DFT results

formula & symmetry & case & functional & remark & result \\
\hline
ordered W$_{0.5}$Mo$_{0.5}$Se$_2$ & - & two-dimensional (2D) nanosheet, on the lattice of WMoS4 & PBEsol & - & mean distance to the nearest neighbour 2.497 Å; height between the outermost atoms 3.437 Å; mean distance from the Se site to its 3 nearest neighbours 2.499 Å \\
orthorhombic Ge$_2$N$_2$O & No. 36 & +3% biaxial strain in the (001) plane, other dimensions held & PBE & - & mean distance to the nearest neighbour 1.828 Å; shortest distance from Ge to its first shell of neighbours 1.808 Å; longest distance from Ge to its first shell of neighbours 1.881 Å \\
Ta2O5 & Pmm2 & +3% shear strain between [100] and [001] & PBEsol & - & mean distance to the nearest neighbour 1.931 Å; shortest distance from Ta to its first shell of neighbours 1.919 Å; longest distance from Ta to its first shell of neighbours 2.329 Å \\
hexagonal zirconium mononitride & No. 194 & - & PBE & doubtful & mean distance to the nearest neighbour 2.293 Å; lattice constant c 5.481 Å; mean distance from the Zr site to its 6 nearest neighbours 2.293 Å \\
body-centered cubic elemental silver & - & - & PBE & doubtful & mean distance to the nearest neighbour 2.860 Å; mean distance from the Ag site to its 8 nearest neighbours 2.860 Å \\
cobalt dichloride & - & two-dimensional (2D) nanosheet & PBEsol & - & mean distance to the nearest neighbour 2.383 Å; height between the outermost atoms 2.685 Å; lattice constant a 3.409 Å; mean distance from the Cl site to its 3 nearest neighbours 2.383 Å \\
WMo6CrN8 & Pm & +2% biaxial strain in the (001) plane, other dimensions held & LDA & - & mean distance to the nearest neighbour 2.129 Å; shortest distance from N to its first shell of neighbours 2.074 Å; longest distance from N to its first shell of neighbours 2.227 Å \\
cubic Hf$_3$ScN$_4$ & No. 221 & on the lattice of Hf3TiN4 & r2SCAN & - & mean distance to the nearest neighbour 2.230 Å; mean distance from the Sc site to its 6 nearest neighbours 2.230 Å \\
rhombohedral PbSnS$_2$ & No. 166 & +1.5% biaxial strain in the (11-20) plane, other dimensions held & PBEsol & - & mean distance to the nearest neighbour 2.917 Å; shortest distance from S to its first shell of neighbours 2.900 Å; longest distance from S to its first shell of neighbours 2.988 Å \\
Ga3AlP3As & Cm & +2.4% biaxial strain in the (001) plane, other dimensions held & PBE & - & mean distance to the nearest neighbour 2.431 Å; shortest distance from Al to its first shell of neighbours 2.413 Å; longest distance from Al to its first shell of neighbours 2.498 Å \\
double perovskite MgPb$_2$TeO$_6$ & No. 225 & +1% biaxial strain in the (001) plane, other dimensions held & PBE & - & mean distance to the nearest neighbour 2.150 Å; shortest distance from Pb to its first shell of neighbours 2.870 Å; longest distance from Pb to its first shell of neighbours 2.884 Å \\
Sn2Ge3Te5 & C2/m & +1.5% biaxial strain in the (001) plane, other dimensions held & PBEsol & - & mean distance to the nearest neighbour 2.997 Å; shortest distance from Ge to its first shell of neighbours 2.956 Å; longest distance from Ge to its first shell of neighbours 3.055 Å \\